Computed values

Formula & Space group & Case & Functional & Calculated energy band gap [eV] \\
\hline
AlTaO4 & Cmc21 & -3% uniaxial strain along [001] & PBEsol0 & 5.28 \\
ZrTi7N4 & Cm, monoclinic & +2% biaxial strain in the (001) plane, other dimensions held & DFT (PBEsol) & 0.00 \\
Al3As2PO12 & C2, monoclinic & -0.8% uniaxial strain along [001] & DFT (PBE) & 4.08 \\
Ge2SbAsTe5 & P3m1, trigonal & +1% biaxial strain in the (0001) plane, other dimensions held & PBE0@PBE & 0.94 \\